Simulation summary

Migration of the Cl interstitial in TiN [Fm-3m] (at rest Cl takes a site of N and pushes that atom out, under 1 bar each of HCl and H2, as if the solution stayed dilute and no compound formed) was studied in PBEsol + harmonic transition-state theory on rescaled r2SCAN geometries and vibrations (remark: not checked against measurements; the small cell strains the interstitial, raising its energy; the small cell strains the saddle, raising its energy), where its log₁₀ of the permeability Φ (atoms m⁻¹ s⁻¹) at 100 °C equals -145.1, its log₁₀ of the permeability Φ (atoms m⁻¹ s⁻¹) at 400 °C equals -72.8 and its log₁₀ of the permeability Φ (atoms m⁻¹ s⁻¹) at 800 °C equals -39.3. solid C4H16B2N2 (SMILES C[N+]1(C)[BH2-][N+](C)(C)[BH2-]1) (crystalline molecular solid, P-1 symmetry, primitive-cell Z = 1) was studied in r2SCAN-D4//rev-vdW-DF2 (remark: the same calculation in rev-vdW-DF2 missed its lab check on differences between like compounds; melting and decomposition are ignored), where its base-10 logarithm of the vapor pressure in Pa at -25 °C equals 1.8, its base-10 logarithm of the vapor pressure in Pa at 25 °C equals 3.9, its base-10 logarithm of the vapor pressure in Pa at 75 °C equals 5.4 and its sublimation point at 1 Torr equals 255 K.